{"formula": "HfZrRh2Sb2", "sg": "P-4m2", "case": "(112) surface", "xc": "r2SCAN meta-GGA", "surface energy σ [J m-2]": 1.72}
{"formula": "Ba3Bi4O12 (100) surface", "sg": "Im-3", "xc": "DFT (PBEsol)", "surface energy σ [J m-2]": 0.69}
{"formula": "ZnIn2SnN4", "sg": "Pmn21", "case": "gap: HSE06, wavelength: 193, period: 100, width: 30, height: 150", "xc": "an index that was given by hand", "remark": "with an index that was given by hand", "193 nm transmittance as a wire-grid polarizer [%]": 28, "real part of the film's complex refractive index at 193 nm": 2.21, "thin-film extinction coefficient (k) at λ = 193 nm": 1.17}
{"formula": "Rh5Ga5Sb", "sg": "P3m1", "xc": "r²SCAN+rVV10", "modulus of rigidity [GPa]": 66, "tensile modulus [GPa]": 175}
{"formula": "SnTa2O6", "sg": "C2/c", "case": "wavelength: 532", "xc": "HSE06 with independent particles", "linear absorption coefficient at a wavelength of 532 nm from HSE06 hybrid-functional bands [per μm]": 0, "HSE06 high-frequency dielectric constant in the independent-particle approximation": 4.93, "Abbe number ν_d calculated with HSE06 bands": 16.9}
{"formula": "CuBeAuSiTe4", "sg": "I-4", "case": "temperature: 300", "xc": "Boltzmann equation in PBEsol", "average phonon thermal conductivity at 300 K from Boltzmann transport with the PBEsol functional [W m⁻¹ K⁻¹]": 2.44, "PBEsol Boltzmann-transport lattice thermal conductivity κ_l along the lowest-κ direction at 300 K [W m⁻¹ K⁻¹]": 1.94, "PBEsol-BTE phonon thermal conductivity anisotropy factor (maximum/minimum) at T = 300 K": 1.39, "average fractional linewidth Γ/ω at T = 300 K from the phonon BTE with PBEsol force constants [%]": 1.89, "relative contribution of phonon coherences to the lattice thermal conductivity at 300 K (BTE, PBEsol) [%]": 2.44}
{"formula": "CaLaPt", "sg": "P4/mmm", "xc": "r2SCAN meta-GGA", "volume per atom [Å³ per atom]": 33.3}
{"formula": "NbSbF10 (011) surface", "sg": "P-1", "xc": "r²SCAN+rVV10", "surface energy σ [J m-2]": 0.15}